When the reaction Mg-O-H* + Sn(NMe2)4 → Mg-O-Sn(NMe2)3* + HNMe2 (next cycle's ligand exchange; following O-H* + MgCp2 → O-Mg(C5H5)* + CpH and then O-Mg(C5H5)* + H2O → O-Mg(OH)* + CpH; the grafted Mg is bonded to two O and one OH of the surface) on α-cristobalite SiO2(101) with 4.9 single silanols per nm² (1.63 nm² cell) is calculated with RPBE//r²SCAN+rVV10 (remark: r2SCAN+rVV10 missed its lab check on barriers; a barrierless path may exist; the reference surface relaxed to a lower form; the starting fragment isn't quite the equation's), the activation barrier (from the adsorbed state) is 0.55 eV, the transition-state energy (relative to the separated reactants) is 0.35 eV, the reverse barrier (from the adsorbed products) is 0.75 eV and the overall barrier (largest rise from any state to a later one, desorption included) is 0.55 eV.
When nickel at an interstitial site (Ni_i) in baddeleyite-type HfO2 (overall spin moment 0 μB when the defect charge is 0, 1 μB when it is -1) is calculated with HISS (remark: a lower electronic state was found; one charge is never the lowest (negative U); from an extrapolated curve; such barriers missed their lab check, and real ones can be far lower), the Marcus capture barrier (electron capture at charge 0) is 0.11 eV.